Crystal, Symmetry, Case, Theory, Remark, Result
gas-phase ion-pair formation e⁻ + AlMe2(dmp) → AlMe(dmp)⁺ + CH3⁻ + e⁻, -, dmp: 3-dimethylaminopropyl, r²SCAN-D4//ωB97X-D3(BJ), not checked against measurements, thermochemical onset at 0 K 8.28 eV
reaction CH₃C(C)C(CH₂)CH₃* + O* → CH₃C(CH₂)C(C)CH₂* + OH* on the Ru(10-15) surface, -, -, rev-vdW-DF2, not checked against measurements, "reaction energy relative to isolated adsorbed species, without coadsorbate interactions -0.05 eV"
amorphous ZrO₂ film with TiN(001) top and bottom electrodes and 5.2 × 10¹⁴ cm⁻² of extra oxygen, -, Zr atom (bonded to 7 O at 1.99 to 2.79 Å; bonded to the added O; 3.6 Å into the amorphous ZrO2 from the electrode's outer plane) at interstitial O (1.7 Å into the amorphous ZrO2 from the electrode's outer plane) in a stack, r²SCAN ΔSCF, "atoms' shifts narrowly missed their lab check; one small model of the interface; includes a wider rearrangement of the stack; atoms move off their sites; without the defect, a final state screened by an electron from the metal, up to 1 eV under the poorly screened one", Zr 3d BE shift vs. the same atom without the defect -0.26 eV
"Mg/Si co-substituted AlN in the layered hexagonal phase, kept flat, with cation-site fractions of 12.5% and 12.5%, respectively", -, "relaxed lattice parameters and positions (zero stress), one Al₃₆Mg₆Si₆N₄₈ SQS, no configurational averaging", r²SCAN+rVV10, -, effective coordination number of aluminum 4.6; average bond length of Al 1.942 Å; effective coordination number of silicon 4.5; average bond length of Si 1.838 Å; effective coordination number of magnesium 4.8; average bond length of Mg 2.059 Å
dissociative electron capture by gaseous VO₂Br to give VOBr⁻ and atomic oxygen, -, -, B2GP-PLYP-D3(BJ)//ωB97X-D3(BJ), not checked against measurements, thermochemical onset at 0 K 4.46 eV
the gas-phase dissociative ionization e⁻ + Cu(NEt2) → Cu⁺ + NEt2 + 2 e⁻, -, -, r²SCAN-D4//ωB97X-D3(BJ), not checked against measurements, thermochemical onset at 0 K 10.28 eV
bare Cu(111) slab, -, "Hf(NO3)4 adsorbed, A = 0.88 nm² per cell", rev-vdW-DF2//r²SCAN+rVV10, this method missed its lab check on desorption; the adsorbed molecule has a nearly broken bond, energy change on adsorption of the intact molecule (negative if bound) -0.70 eV
amorphous Si₃N₄ with 4.3×10¹⁴ cm⁻² NH₂ and 4.3×10¹⁴ cm⁻² NH, -, "Hf(NO3)4 adsorbed on a full inhibitor layer of acetic acid (bound by AcOH + NH2* → C2H3O2* + NH3; 4.3 per nm²), less one molecule per cell,, A = 1.16 nm² per cell", transition-state theory on ωB97M-V//r²SCAN+rVV10, not checked against measurements; one patch of a glass that a learned potential made; the slab has a lower form; with estimated vibrations, Arrhenius desorption activation energy of the intact molecule at 250 °C 1.59 eV; common logarithm of k_des in s⁻¹ for the molecularly adsorbed species leaving intact at 150 °C 1.4; common logarithm of k_des in s⁻¹ for the molecularly adsorbed species leaving intact at 250 °C 5.1; common logarithm of k_des in s⁻¹ for the molecularly adsorbed species leaving intact at 350 °C 7.5
amorphous TiO₂ with 4.1×10¹⁴ OH/cm², -, "reaction [C4H9O3P]H* + MoCl5 → [C4H9O3P]MoCl4* + HCl at a full inhibitor layer of butylphosphonic acid (bound by BuPO3H2 + OH* → PC4H10O3* + H2O; 3.4 per nm²), less one molecule per cell,, A = 1.46 nm² per cell", HSE06-D3(BJ)//r²SCAN+rVV10, not checked against measurements; one patch of a glass that a learned potential made; the reference layer relaxed to a lower form, ΔEr for non-interacting reactants going to non-interacting products -0.36 eV
ZnLi₂Ge, P6₃/mmc, geometry optimized at the r²SCAN level, LAK + Boltzmann transport with a constant relaxation time, the same calculation in r2SCAN missed its lab check on Hall coefficients for a constant mean free path; so anisotropic that a polycrystal's value can lie far from the mean, "ordinary low-field Hall coefficient RH for B ∥ a at 295 K (negative for electrons) -32.5 ×10⁻¹⁰ m³/C; ordinary weak-field Hall coefficient at 295 K with the field along the c axis (negative for electron-like carriers) 15.2 ×10⁻¹⁰ m³/C; ordinary RH at 295 K (low-field limit, directional average, negative if electron-like) -16.6 ×10⁻¹⁰ m³/C"
substitutional Ti at the Pt site 1.0 Å below the Si-terminated PtSi(011) surface, -, lattice constants ordered b < a < c, BEEF-vdW on rescaled rev-vdW-DF2 geometries, the same calculation in rev-vdW-DF2 missed its lab check on pure metals, "substitutional formation energy E_form (Ti supplied by solid titanium, Pt removed to solid platinum) 0.60 eV; segregation energy relative to the equivalent site 4.0 Å below the surface (negative if this site is favored) 0.34 eV"
a regular In-O bond near the interface of amorphous SiO2 on amorphous InGaZnO4 (model 2), -, "0.4 Å into the amorphous SiO2 from interface 1, total charge 0, reaction: among the atoms of In-O + HCl, a step that breaks In-O, In-O and In-O and forms In-O, In-O, In-Cl and Zn-O", DFT (r2SCAN), one path at one site in one model; a more direct path may be much lower; an end point may not be fully relaxed; may include a change elsewhere in the stack; not checked against measurements, ETS − EIS 0.58 eV; reverse reaction barrier 0.56 eV